Computed values

- Al2S2ClBr (space group Cm), Se substituting for S (site 2 of 2), 1 in 12: DD-r2SCANH calculated widest gap near the Fermi level 5.780 eV, calculated gap between filled and empty levels 5.780 eV